Calculated properties

## monoclinic Y3Ca3AsP2S3 [Cm]
PET-MAD-S 1.6 (machine-learned potential) results
incompressibility: 62 GPa

## hexagonal SnPtMg2 [P63/mmc]
DFT-PBEsol results
incompressibility: 92 GPa

## tetragonal YKTe4 [P4/nbm]
DFT (r2SCAN) results
incompressibility: 29 GPa

## orthorhombic GaIn3ScN5 [Imm2]
MACE-MPA-0 (machine-learned potential) results
incompressibility: 114 GPa